Computed values

crystal	space group	system	method	remark	net spin magnetization integrated over the cell [μB]
CrTi2ZrN4	P4/mmm	neutral N vacancy (next to 4 Ti and 2 Zr), 32-atom cell	r2SCAN+rVV10	doubtful	11.89